DFT results

gas-phase protolysis Ni(CH2CHCH2)Cp + N2H4 → Ni(CH2CHCH2)(NH2NH) + CpH / transition-state theory with Eckart tunneling on ωB97M-V//ωB97X-D3(BJ) (remark: this method missed its lab check on rates) / decadic logarithm of the fraction of reactive collisions in the infinite-pressure limit at 100 °C -20.6 / decadic logarithm of the fraction of reactive collisions in the infinite-pressure limit at 200 °C -17.3 / decadic logarithm of the fraction of reactive collisions in the infinite-pressure limit at 300 °C -15.2 / decadic logarithm of the fraction of reactive collisions in the infinite-pressure limit at 400 °C -13.6
the gas-phase reaction Al(C2H5)2(dmap) → Al(C2H5)(dmap) + C2H5, dmap: 1-dimethylamino-2-propoxide / RPBE//PBE0-D3(BJ) (remark: not checked against measurements) / molar reaction enthalpy at 298 K 275.5 kJ/mol
4H-SiC, H interstitial, 4H polytype, charge 0, spin 1/2, about C3v symmetry, nucleus: Si with 4 C at 1.88 to 1.89 Å, 3.95 Å from the atom with the most spin, mean of 3 alike / HSE06 (remark: this charge is never the stable one; the isotropic part lacks core polarization) / isotropic ²⁹Si hyperfine parameter A_iso -29.4 MHz / anisotropic ²⁹Si hyperfine constant b (A∥ = a + 2b) -3.42 MHz
Sb-for-Mo substitution in a freestanding 2H-phase MoSe2 monolayer / r2SCAN+rVV10 + SOC (remark: such values missed their lab check) / E(0/1+) - E_VBM -0.05 eV / E_CBM - E(0/1+) 1.51 eV / ε(+1/0) − E_vac -5.53 eV / E(1−/0) - E_VBM 0.74 eV / E_CBM - E(1−/0) 0.73 eV / ε(0/-1) − E_vac -4.74 eV
hydrogenated amorphous silicon carbonitride (SiCN:H) with 39% H (modelled as Si36N22C28H54), one NH3 molecule, at one cell's bottleneck, centred 1.84 Å from the nearest atom of the undisturbed glass, closest contact H to H 1.97 Å / r2SCAN+rVV10 (remark: the glass is a bond-switching model) / jump distance 5.5 Å / max. net displacement of a matrix atom in the diffusion jump 0.2 Å / barrier height of that single hop above the higher of its two minima, at coarser numerical settings 0.34 eV / saddle-point energy of that single hop relative to its lower-energy endpoint (lower-precision settings) 0.43 eV
O-covered W(110) (0.9 O atoms per nm² on the terrace), etch step *WO2 + *O → WO3(g) (the W is an adatom, and takes O from the terrace), 1.13 nm² supercell / r2SCAN+rVV10 / r(W-O) at the TS, bond formed 2.97 Å / W–O separation at the saddle point (shortest of 3 bonds broken in the reaction) 1.97 Å / W–O separation at the saddle point (longest of 3 bonds broken in the reaction) 3.95 Å / lower-bound estimate of the imaginary harmonic frequency at the transition state 217 cm⁻¹
anatase TiO2 (I41/amd), Mg on Ti's site / r2SCAN (remark: this charge state isn't settled) / Mg local moment for q = +1 (PAW sphere) 0.00 μ_B
bixbyite In2O3, Ga-for-In substitution, neutral defect on the S6 indium site / PBEsol / on-site force constant of Ga along the softest direction 8.5 eV/Å² / intermediate principal on-site spring constant k_mid of gallium 12.8 eV/Å² / on-site IFC of Ga (stiffest axis) 12.8 eV/Å²
an extra W atom in amorphous Ta4N, relaxed from the largest voids, mean over sites / r2SCAN (remark: a learned potential made the glass) / Bader charge of W at the transition state of the easiest hop -0.38 e / V_Bader(W) at the lowest-barrier saddle point 19.6 Å³ / W magmom at the transition state of the easiest hop 0.0 μ_B / shortest interatomic distance to W at the saddle point of the minimum-barrier jump 2.24 Å
a-InGaZnO4 at a low density of 5.53 g/cm³, Ga atom (neighbours O at 1.78, 1.89 and 1.90 Å; H at 1.58 Å; nearest metal Zn at 3.07 Å; 1.58 Å from the defect) at an O vacancy holding one H (charge -1; as H on metal; the missing O was bonded to 1 In, 2 Ga and 1 Zn; nearest metals Ga at 1.8 Å, In at 2.5 Å, Ga at 2.5 Å, Zn at 2.7 Å and Zn at 2.9 Å) / LAK ΔSCF on r2SCAN geometries (remark: not checked against measurements; a learned potential made the glass; it may ionize in a larger cell; metals trap two of the electrons, and in HSE06 such forms are almost never as stable as charge +1; includes a lasting rearrangement of the glass; without the cell's charged background, about 0.2 eV higher per unit of positive charge) / Ga 2p XPS binding energy shift vs. the mean over Ga atoms in the defect-free film -0.35 eV
gas-phase dissociative electron attachment e⁻ + ZnMeCl → ZnCl⁻ + CH3 / ωB97M-V//ωB97X-D3(BJ) (remark: not checked against measurements) / 0 K thermochemical threshold energy 1.07 eV
gallium-doped P6₃mc ZnO with 2.08% substitution on the zinc sublattice (8.8×10²⁰ dopant atoms/cm³), regularly spaced neutral dopants, constrained to the pristine r2SCAN cell, no SO coupling / LAK on r2SCAN geometries (remark: the same calculation in HSE06 missed its lab check) / BM shift (undoped host, RBA, same electron density n) 1.140 eV / electron effective mass from the plasma frequency (undoped host, rigid bands, same n) 0.438 m_e / unscreened ħω_p (undoped host, rigid bands, same electron concentration) 1.67 eV
octafluorocyclobutane adsorbed on α-cristobalite SiO2(101) with 2.4 OSiMe3 and 2.4 OH per nm², molecular adsorption, coverage 0.61 nm⁻² / rev-vdW-DF2//r2SCAN+rVV10 (remark: not checked against measurements; distant slab atoms move, so it may depend on the cell's size; one of several forms of this termination) / E_slab+ads − E_slab − E_ads,free -0.20 eV
P_Se in free-standing puckered monolayer GeSe / HSE06 (remark: not checked against measurements) / formation energy when neutral (from black P and solid Se) 1.59 eV
complex formed between Al(CH3)3 and SiCl(OSiH3)3 in the gas phase before they react to yield Al(CH3)2Cl and Si(CH3)(OSiH3)3, singlet; second reactant: a molecular model of a chloride; surface modeled: silica / r2SCAN-D4//ωB97X-D3(BJ) (remark: not checked against measurements) / H(298 K) − ΣH(free reactants, 298 K) -49.0 kJ/mol
aqueous species Ni(C3H2O4)(OH)(H2O)3⁻, octahedral, triplet, ligand bound by 2 carboxyl O; ligand, in any protonation state: malonate / B3LYP-D4/C-PCM with no outer waters / length of the shortest bond between Ni and a carboxyl O of the ligand 2.032 Å / longest Ni–O(carboxyl) bond length 2.040 Å / Ni–O distance to the hydroxido ligand 2.017 Å / distance from Ni to the nearest coordinated water oxygen 2.142 Å / maximum Ni–O(water) bond length 2.213 Å
gas-phase dissociative electron attachment e⁻ + ZnEt(OSiH3) → ZnEt + SiH3O⁻ / ωB97M-V//ωB97X-D3(BJ) (remark: not checked against measurements) / 0 K thermochemical threshold energy 1.44 eV
ZnO, Y-for-Zn substitution, charge +1, atom: O with 4 Zn at 2.00 to 2.06 Å and 1 Y at 2.97 Å, 3.0 Å from the defect / PBEsol ΔSCF on r2SCAN geometries (remark: such values missed their lab check) / EB(O 1s) − EB(O 1s, perfect crystal) 0.52 eV
Pb segregated at the Σ7 (321)[-111] symmetric tilt grain boundary in fcc Au, substitutional at an Au site 0.6 Å from the GB plane, one solute per 0.95 nm² / r2SCAN (remark: this method missed its lab check) / ΔE_seg (bulk Au substitutional reference, negative = exothermic segregation) -0.41 eV
reaction Ti(CH3CH(CH3)O)(CH3C(CH3)O)* → Ti(CH3CH(CH3)O)* + CH3C(CH3)O* on Si-terminated C54-TiSi2(111) / harmonic transition-state theory on r2SCAN+rVV10//rev-vdW-DF2 (remark: the same calculation in rev-vdW-DF2 missed its lab check on barriers; the barrier may be too low, as DFT didn't follow the whole path) / log10 kf(200 °C) in s⁻¹ 4.3 / log10 kf(300 °C) in s⁻¹ 5.9 / log10 kf(400 °C) in s⁻¹ 7.0 / log10 of the reverse rate constant in s⁻¹ at 300 °C, per site at unit coverages 7.8
Al5Mo (R-3c, rhombohedral), structure optimized with r2SCAN / PBEsol + Boltzmann transport with a constant mean free path (remark: the same calculation in r2SCAN missed its lab check) / weak-field ordinary Hall coefficient at 295 K with the magnetic field along the a axis -3.72 ×10⁻¹⁰ m³/C / low-field ordinary Hall coefficient RH at 295 K for B ∥ c -3.75 ×10⁻¹⁰ m³/C / direction-averaged ordinary low-field Hall coefficient RH at 295 K (negative for electrons) -3.73 ×10⁻¹⁰ m³/C
solid Zn(tmeda)Cl2, molecular crystal, SG P21/c, 4 f.u./primitive cell / rev-vdW-DF2 (remark: this method missed its lab check on differences between like compounds; melting and decomposition are ignored; this method overstates metal-organics' vapor pressures, on average over tenfold; this functional's sublimation energies depend on the pseudopotentials) / log₁₀(P_sat/Pa) at 25 °C -5.6 / log₁₀(P_sat/Pa) at 150 °C 0.6 / log₁₀(P_sat/Pa) at 200 °C 2.2 / log₁₀(P_sat/Pa) at 250 °C 3.4 / T_sub at a vapor pressure of 1 Torr 472 K
L12 Al3Sc (Pm-3m), r2SCAN structure / HSE06 + Boltzmann transport with a constant relaxation time (remark: the same calculation in r2SCAN missed its lab check on Hall coefficients for a constant mean free path) / ordinary Hall effect (OHE) coefficient at 295 K (weak field, negative for electrons) -2.66 ×10⁻¹⁰ m³/C
amorphous InGaZnO_x (In/Ga/Zn molar ratio 2/2/1), Ga atom (bonded to 4 O; 3.90 Å from the defect) at interstitial H (charge -1; as H on metal; nearest metals Ga at 1.7 Å, Zn at 1.8 Å, Zn at 2.7 Å, Ga at 3.0 Å and Ga at 3.1 Å) / r2SCAN (remark: such values missed their lab check; a learned potential made the glass; usually not the lowest form at this charge) / ⁷¹Ga C_Q 30.3 MHz / electric field gradient asymmetry parameter 0.73